Computed values

* ScBi<sub>2</sub>Se<sub>4</sub> (space group R-3m): rVV10 density of states within about 0.2 eV of the Fermi level 0.484 states/eV per atom
* Sn<sub>2</sub>TiTe<sub>2</sub>Se<sub>4</sub> (space group C2/m): HSE density of states within about 0.2 eV of the Fermi level 0.180 states/eV per atom
* Ba<sub>2</sub>SrRuO<sub>6</sub> (space group R-3): r²SCAN density of states within about 0.2 eV of the Fermi level 0.533 states/eV per atom, spin polarisation near the Fermi level 100 %, largest spin moment on one atom 1.435 μB
* InTe<sub>2</sub> (space group C2/m): WC density of states within about 0.2 eV of the Fermi level 0.469 states/eV per atom
* Hf<sub>2</sub>TaSe<sub>6</sub> (space group C2/m): rev-vdW-DF2 density of states within about 0.2 eV of the Fermi level 0.325 states/eV per atom
* La6SiPb2 (space group Amm2): LAK density of states within about 0.2 eV of the Fermi level 0.783 states/eV per atom
* YSiGe (space group P6<sub>3</sub>/mmc): DFT-LDA (remark: doubtful) density of states within about 0.2 eV of the Fermi level 0.492 states/eV per atom
* SrPdMnGe<sub>2</sub> (space group I-4m2): MN15-L density of states within about 0.2 eV of the Fermi level 0.391 states/eV per atom, spin polarisation near the Fermi level 21.39 %, largest spin moment on one atom 4.176 μB
* LuMoN<sub>2</sub> (space group R-3m): SCAN+rVV10 density of states within about 0.2 eV of the Fermi level 0.369 states/eV per atom, mean Fermi velocity 4.751 10⁵ m/s
* Ba<sub>6</sub>InBiSb (space group P-6): HSE density of states within about 0.2 eV of the Fermi level 0.722 states/eV per atom
* Mn<sub>2</sub>Fe<sub>3</sub>Pt<sub>2</sub>Ni<sub>3</sub> (space group P4/mmm): DFT-LDA (remark: doubtful) density of states within about 0.2 eV of the Fermi level 1.145 states/eV per atom, spin polarisation near the Fermi level 7.23 %, largest spin moment on one atom 2.711 μB
* PtCuAl (space group Imma), 2.5 GPa: rev-vdW-DF2 density of states within about 0.2 eV of the Fermi level 0.377 states/eV per atom
* ZrTiAg8 (space group C2/m): DFT-LDA density of states within about 0.2 eV of the Fermi level 0.500 states/eV per atom
* CoRhAs<sub>2</sub> (space group Pmc2<sub>1</sub>): DFT-LDA density of states within about 0.2 eV of the Fermi level 0.546 states/eV per atom
* Cr<sub>3</sub>Ge (space group Fm-3m): r2SCAN-L density of states within about 0.2 eV of the Fermi level 0.657 states/eV per atom, mean Fermi velocity 2.352 10⁵ m/s, spin polarisation near the Fermi level -92.28 %, largest spin moment on one atom 1.755 μB
* Hf3ZrC2 (space group Pm): GGA-PBEsol density of states within about 0.2 eV of the Fermi level 0.518 states/eV per atom